{"formula": "monoclinic Cl6K2Te", "xc": "HSEsol", "net spin moment [Bohr magnetons per atom]": 0.00}